First-principles data

Task: estimate the HSE06 result for La3CoSn [Pm-3m].
Answer: Poisson's ratio (Hill average) 0.273, longitudinal speed of sound in a polycrystal 3.663 km/s, transverse speed of sound in a polycrystal 2.046 km/s and elastic Debye temperature 219.7 K

Task: estimate the PBEsol result for Sc2SnN [R-3m].
Answer: Poisson's ratio (Hill average) 0.236, longitudinal speed of sound in a polycrystal 6.197 km/s, transverse speed of sound in a polycrystal 3.641 km/s and elastic Debye temperature 471.2 K

Q: What does PBEsol give for TaWMo2 [Cmmm]?
A: The Poisson's ratio (Hill average) is 0.307, the longitudinal speed of sound in a polycrystal is 5.454 km/s, the transverse speed of sound in a polycrystal is 2.875 km/s and the elastic Debye temperature is 380.4 K.

Task: estimate the PBEsol result for Ni6In2N [Fm-3m].
Answer: Poisson's ratio (Hill average) 0.353, longitudinal speed of sound in a polycrystal 5.254 km/s, transverse speed of sound in a polycrystal 2.503 km/s and elastic Debye temperature 368.8 K

Task: estimate the PBEsol result for TiIrRuCu [Pmmm].
Answer: Poisson's ratio (Hill average) 0.308, longitudinal speed of sound in a polycrystal 5.644 km/s, transverse speed of sound in a polycrystal 2.971 km/s and elastic Debye temperature 416.9 K

Task: estimate the PBEsol result for Rb2NaIrCl6 [Fm-3m].
Answer: Poisson's ratio (Hill average) 0.287, longitudinal speed of sound in a polycrystal 3.251 km/s, transverse speed of sound in a polycrystal 1.777 km/s and elastic Debye temperature 200.2 K

Task: estimate the PBEsol result for beta-cristobalite SiO2 [I-42d] (remark: doubtful).
Answer: Poisson's ratio (Hill average) 0.044
When SiO2 (amorphous) is measured, the Poisson's ratio is 0.17.

Task: estimate the PBEsol result for La2Ni2O3N [Fmmm].
Answer: Poisson's ratio (Hill average) 0.288, longitudinal speed of sound in a polycrystal 6.146 km/s, transverse speed of sound in a polycrystal 3.356 km/s and elastic Debye temperature 477.8 K

Q: What does PBEsol give for Mg4HfSiO8 [F-43m]?
A: The Poisson's ratio (Hill average) is 0.303, the longitudinal speed of sound in a polycrystal is 7.170 km/s, the transverse speed of sound in a polycrystal is 3.812 km/s and the elastic Debye temperature is 579.1 K.

Task: estimate the PBEsol result for K2SBr6 [Fm-3m].
Answer: Poisson's ratio (Hill average) 0.291, longitudinal speed of sound in a polycrystal 2.655 km/s, transverse speed of sound in a polycrystal 1.442 km/s and elastic Debye temperature 155.4 K

Task: estimate the PBEsol result for NaBSiS4 [I-4] (remark: doubtful: two programs disagree under PBEsol).
Answer: Poisson's ratio (Hill average) 0.300, transverse speed of sound in a polycrystal 2.978 km/s and elastic Debye temperature 365.5 K

Q: What does SevenNet-0 (machine-learned potential) give for CoSbTe [P213]?
A: The Poisson's ratio (Hill average) is 0.356, the longitudinal speed of sound in a polycrystal is 4.130 km/s, the transverse speed of sound in a polycrystal is 1.952 km/s and the elastic Debye temperature is 238.6 K.